{"formula": "F_O defect in amorphous InGaZnO₄ with a low mass density of 5.53 g cm⁻³", "case": "at an O site originally bonded to Zn at 1.82 Å, Ga at 1.90 Å, In at 2.21 Å, In at 2.49 Å", "xc": "DD-PBE0", "remark": "a learned potential made the glass; not checked against measurements; one site in one model", "energy of reaction of ½F₂ with the oxygen vacancy of charge 0 to give a filled site of charge +1 (Fermi level at the bottom of the conduction band, negative if energetically favourable) [eV]": -3.47, "energy of reaction of ½F₂ with the oxygen vacancy of charge +2 to give a filled site of charge +1 (Fermi level at the bottom of the conduction band, negative if energetically favourable) [eV]": -4.77}